crystal  space group  system  functional  remark  density of states within about 0.4 eV of the Fermi level [states/eV per atom]
TiSnTaS6  Cm  -  rVV10  -  0.334
NbSe2  P63/mmc  palladium substituting for niobium (site 2 of 2), on 1 of 16 sublattice sites  rev-vdW-DF2  doubtful: the cells may differ in a second way, such as a distortion that only some of them made, so their differences needn't come from the stated change  0.519
CaCo2Si2N  I4/mmm  phosphorus substituting for nitrogen, on 1 of 5 sublattice sites  r2SCAN  -  0.401
Pd6Ge2S  P31m  neutral germanium vacancy, 27-site supercell  HISS  -  0.244